According to GGA-PBEsol, Os$_2$IrO$_6$ (P4$_2$/mnm, no. 136) has a volume of 10.5 Å³/atom.

At the r²SCAN level, Ta$_3$N$_4$ (Pnma, no. 62) shows a volume of 10.3 Å³/atom.

According to r2SCAN+rVV10, Ga$_3$Se$_4$ (Cc, no. 9) has a net moment of 0.00 μB/atom.

According to r2SCAN+rVV10, Mo$_2$ZrO$_7$ (Pc, no. 7) has a volume of 11.8 Å³/atom.